C7H4N3OTl (P-1), holes in the valence band; r2SCAN + spin-orbit coupling (remark: The holes are so heavy that they may hop rather than move in bands, which the calculation assumes); maximum power factor divided by relaxation time at 300 K 3.4 ×10¹⁰ W/(m K² s); maximum power factor divided by relaxation time at 600 K 4.1 ×10¹⁰ W/(m K² s); maximum power factor divided by relaxation time at 900 K 4.2 ×10¹⁰ W/(m K² s)